| formula | space group | system | method | remark | result | expt. |
|---|---|---|---|---|---|---|
| YB6 | Pm-3m | - | PBE | - | Hill-averaged Poisson ratio 0.292; vL (polycrystal) 8.748 km s⁻¹; vt (polycrystal) 4.738 km s⁻¹; ΘD (elastic) 734.9 K | Debye temperature 570 K (diffraction, x-ray) |
| Ge₂N₂O | Cmc2₁ | +0.5% (001) biaxial strain | PBEsol | - | maximum distance from O to its first-shell neighbors 1.770 Å; strain perpendicular to the (001) plane -0.093 % | - |
| CdTe | P6₄22 | uniaxial strain ε = -2% along [0001] | PBE | - | elastic strain energy 1.323 meV atom⁻¹; axial stress under uniaxial loading (tensile positive) -0.643 GPa | - |
| ZrPt₂NiGe₄ | Pm | uniaxial strain ε = +1% along [010] | PBEsol | - | DOS within ~0.2 eV of EF 0.511 states/eV per atom; elastic strain energy 0.509 meV atom⁻¹; axial stress under uniaxial loading (tensile positive) 0.899 GPa | - |
| MoReSe₄ | P6̄m2 | - | PET-OMat-S (machine-learned potential) | doubtful: it includes the strain energy of another functional's geometry | formation energy -0.39 eV per atom | - |
| AuGa₃ | P6₃/mmc | - | rVV10 | doubtful: it includes the strain energy of another functional's geometry | formation energy 0.01 eV per atom | - |
| TaRuNiCo | Pmmm | - | LDA | - | formation energy -0.29 eV per atom | - |
| Ti₂CuAl₃ | Cm | +0.75% (010) biaxial strain | r2SCAN | - | volume 15.2 A^3/atom | - |
| Rb₂FBr | P4/mbm | - | PBE+D3(BJ) | - | volume 30.4 A^3/atom | - |
| TaVN₂ | P6̄m2 | lattice parameters set to TaNbN₂ values | PBEsol | doubtful | DOS within ~0.2 eV of EF 0.089 states/eV per atom | - |
| AlSi₂TaO₈ | I4̄m2 | lattice parameters set to ScSi₂TaO₈ values | HSEsol | - | calculated minimum direct energy gap 5.783 eV | - |
| Mg₂SiO₄ | I4/mmm | 2.5 GPa | PBE+D3(BJ) | - | calculated minimum direct energy gap 4.576 eV | Mg2SiO4 (forsterite, Pnma) at ambient pressure: band gap 7.8 eV |